Computed values

B3LYP-D4/C-PCM with no outer waters run on aqueous [WO2(C2HO4)(C2O4)(OH)]²⁻, distorted octahedral, singlet, ligand bound by 3 carboxyl O, protonated at carboxyl O; ligand, in any protonation state: oxalate finished: W–O(carboxy) bond length, shortest = 2.080 Å, longest bond distance between W and a carboxyl O of the ligand = 2.299 Å, shortest bond length from W to oxo = 1.736 Å, r_max(W=O) = 1.746 Å, W–OH bond length = 1.905 Å